According to r2SCAN meta-GGA, the Al1 Mn2 V1(110) surface in Fm-3m (Al1 Mn2 V1-terminated, with Al1 Mn2 V1 beneath) has a WF of 4.50 eV.